First-principles data

| formula | space group | system | theory | remark | result |
|---|---|---|---|---|---|
| Zr$_{7}$C$_{3}$N$_{4}$ | Cm | arsenic-on-nitrogen substitution (site 2 of 4), substituted fraction x = 1/12 | N12 | - | density of states N(E) averaged over approximately E$_{F}$ ± 0.4 eV 0.258 states/eV per atom |
| Ni3W | Pm-3m | - | PBEsol | - | volume 11.7 Å^3/atom |
| Rh5Zn4Si | P4/mmm | - | N12 | doubtful: it includes the strain energy of another functional's geometry | formation energy -0.59 eV per atom |
| Ca2Zn3Al | Cm | (010) surface, 4.5 Å film | PBEsol | - | WF 3.32 eV |
| Cu$_{2}$HfS$_{3}$ (010) surface | P2$_{1}$/m | 3.6 Å slab | HSE06 | - | EA 3.84 eV |
| Ca$_{2}$Ir$_{2}$GaAl | C2/c | - | HSE06 | - | density of states N(E) averaged over approximately E$_{F}$ ± 0.4 eV 0.352 states/eV per atom |
| BaTlAs (11-20) surface | P3m1 | 4.6 Å slab | r2SCAN | - | surface energy 0.49 J/m2 |
| InAl4PAs4 | Cm | (010) surface, 6.1 Å film | r2SCAN | - | valence band maximum below the vacuum level 5.59 eV |
| SrMnGe | P4/nmm | - | r2SCAN | - | magnetization M 1.05 μB per atom |
| BaFeSi$_{3}$ | - | (100) film, ≈8-Å-thick layer, indices in the ordered crystal's lattice basis | r2SCAN | doubtful | WF 3.09 eV |
| Ca$_{3}$BPO$_{3}$ | P6$_{3}$/mmc | nickel-on-boron substitution, substituted fraction x = 1/6 | AM05 | doubtful: it includes the strain energy of another functional's geometry | energy of substitution 6.85 eV |
| SnSi$_{6}$C (010) surface | Cm | 7.3 Å slab | LDA | doubtful | WF 4.68 eV |